First-principles data

P on N's site next to interstitial N in wurtzite GaN (space group P63mc) (charge 0, spin 1/2, about Cs symmetry, nucleus: Ga with 3 N at 1.92 to 1.97 Å and 1 P at 2.18 Å, 2.18 Å from the atom with the most spin) was studied in HSE06, where its nuclear quadrupole coupling constant (NQCC) of gallium-69 equals 17.7 MHz, its asymmetry parameter η equals 0.18, its Voronoi spin population of the atom equals 0.013 electrons, its site-projected net spin of s character (PAW sphere) equals -0.004 electrons, its PAW-sphere p spin population of the atom equals -0.010 electrons and its d contribution to the site's PAW-sphere spin magnetisation equals 0.009 electrons.